r2SCAN meta-GGA predicts that La3Al5O12 (Ia-3d, no. 230) has a highest lattice vibrational frequency of 804 cm-1, a phonon band center of 403 cm-1, a first-moment Debye temperature of 773 K, a widest phononic band gap of 36 cm-1, an energy of zero-point lattice vibrations of 74.9 meV per atom and a mass-specific isochoric heat capacity at 298 K of 0.485 J g⁻¹ K⁻¹.

r2SCAN+rVV10 gives RuC4O4F6 (P-1, no. 2) a highest lattice vibrational frequency of 1669 cm-1, a highest longitudinal-optic mode frequency at the Brillouin zone centre of 1669 cm-1, a phonon band center of 582 cm-1, a first-moment Debye temperature of 1117 K, a widest phononic band gap of 226 cm-1 and an energy of zero-point lattice vibrations of 108.3 meV per atom.

r2SCAN meta-GGA gives α-MnAs (P63/mmc) a highest lattice vibrational frequency of 269 cm-1, a phonon band center of 162 cm-1, a first-moment Debye temperature of 311 K, a widest phononic band gap of 0 cm-1, an energy of zero-point lattice vibrations of 30.2 meV per atom and a mass-specific isochoric heat capacity at 298 K of 0.363 J g⁻¹ K⁻¹.

r2SCAN+U gives Ca3YTi4O12 (Pm) (remark: may be too low, without LO-TO splitting) a highest lattice vibrational frequency of 697 cm-1.

r2SCAN meta-GGA predicts that Zr2MoO4(PO4)2 (Pbcn, no. 60) has a highest lattice vibrational frequency of 1217 cm-1, a highest longitudinal-optic mode frequency at the Brillouin zone centre of 1217 cm-1, a phonon band center of 457 cm-1, a first-moment Debye temperature of 877 K, a widest phononic band gap of 166 cm-1 and an energy of zero-point lattice vibrations of 85.0 meV per atom.

r2SCAN+U gives Rb3Cr(OH)6 (R-3c, no. 167) (remark: has imaginary modes) a highest lattice vibrational frequency of 3788 cm-1 and a highest longitudinal-optic mode frequency at the Brillouin zone centre of 3788 cm-1.

r2SCAN+U+rVV10 predicts that MnSb2F12 (P-1, no. 2) has a highest lattice vibrational frequency of 720 cm-1, a highest longitudinal-optic mode frequency at the Brillouin zone centre of 720 cm-1, a phonon band center of 304 cm-1, a first-moment Debye temperature of 583 K, a widest phononic band gap of 133 cm-1 and an energy of zero-point lattice vibrations of 56.5 meV per atom.

r2SCAN meta-GGA gives KZn(BH4)3 (R3, no. 146) a highest lattice vibrational frequency of 2566 cm-1, a highest longitudinal-optic mode frequency at the Brillouin zone centre of 2563 cm-1, a phonon band center of 1023 cm-1, a first-moment Debye temperature of 1963 K, a widest phononic band gap of 727 cm-1 and an energy of zero-point lattice vibrations of 190.3 meV per atom.

r2SCAN+U predicts that MnTiTeO6 (P-31c, no. 163) has a highest lattice vibrational frequency of 721 cm-1, a highest longitudinal-optic mode frequency at the Brillouin zone centre of 721 cm-1, a phonon band center of 388 cm-1, a first-moment Debye temperature of 744 K, a widest phononic band gap of 26 cm-1 and an energy of zero-point lattice vibrations of 72.1 meV per atom.

r2SCAN meta-GGA predicts that Sr4TiRuO8 (Cmmm) (remark: may be too low, without LO-TO splitting) has a highest lattice vibrational frequency of 792 cm-1.

r2SCAN+U predicts that SrSnVO5 (C2/c) has a highest lattice vibrational frequency of 831 cm-1.

r2SCAN+rVV10 predicts that Ni2P2Se3S3 (P1, no. 1) has a highest lattice vibrational frequency of 567 cm-1, a highest longitudinal-optic mode frequency at the Brillouin zone centre of 565 cm-1, a phonon band center of 231 cm-1, a first-moment Debye temperature of 442 K, a widest phononic band gap of 87 cm-1 and an energy of zero-point lattice vibrations of 42.9 meV per atom.